Simulation summary

We ran r2SCAN on a (100) film of TiNiSi2 (with a thickness of about 8 Å, orientation given in the ordered crystal's own axes) and found that its WF is 4.35 eV.